First-principles data

formula, symmetry, system, theory, remark, result
Ba2Pt5Au5, Pmmm, -, AM05, doubtful: it includes the strain energy of another functional's geometry, formation energy -0.44 eV atom⁻¹
YScN2 (yttrium scandium nitride), I4_1/amd, "(001)-oriented surface, film thickness 11.6 Å", HSE06 hybrid DFT, -, electron affinity (EA) 2.65 eV
NaAsS2, Cc, "neutral Na vacancy (VNa), relative to the pure elements, supercell of 32 atoms", vdW-DF-cx, doubtful: it includes the strain energy of another functional's geometry, formation energy E_f 3.78 eV
Ge3Si13, Pmm2, "neutral Li interstitial (Li_i), supercell of 32 atoms", mBEEF, -, calculated widest DOS gap near the Fermi level EF 0.832 eV; calculated HOMO-LUMO energy gap ΔEHL 0.000 eV
Sr2ZnO2I2, C2/m, "Al substituting for Zn, 1 in 6", DD-r²SCANH, -, calculated HOMO-LUMO energy gap ΔEHL 2.629 eV; net magnetic moment of the simulation cell (spin only) 1 Bohr magnetons; maximum spin magnetic moment on a single atom 0.153 Bohr magnetons
ScHfZn2, -, "(110) film, about 9 Å thick, with Ag for the outermost Hf", HSE06 hybrid DFT, -, DOS within ~0.2 eV of EF 0.477 states/eV per atom
Fe8Pt3Ni, Pmmm, "neutral Fe vacancy (site 4 of 5), 48-atom cell, from the pure elements", r²SCAN+rVV10, doubtful: it includes the strain energy of another functional's geometry, formation energy E_f 1.83 eV
LaYNi2Ge4 (lanthanum yttrium nickel germanide), Amm2, "(110)-oriented surface, film thickness 4.4 Å", DFT (PBEsol), -, DOS within ~0.2 eV of EF 0.635 states/eV per atom
TiCrIr6, P-6m2, "Au substituting for Ir (site 2 of 2), 1 in 18", HSEsol, -, DOS within ~0.4 eV of EF 0.406 states/eV per atom
GaIn5P2As4, P3m1, "neutral In antisite on the P site (InP) (next to 4 In), relative to the pure elements, supercell of 36 atoms", r²SCAN+rVV10, doubtful, formation energy E_f 2.56 eV
Ni3Si4 (nickel silicide), R-3m, "substitutional Sn impurity at the Si site (SnSi) (6-fold site), 1 out of 16", r2SCAN meta-GGA, -, ΔE_sub 0.39 eV
CsPd2F5 (cesium palladium fluoride), C2/m, "neutral He interstitial (He_i), relative to the pure elements, supercell of 32 atoms", DFT (PBEsol), doubtful: it relaxed to a cell whose proportions differ from the given one's by over 8%, formation energy E_f 0.11 eV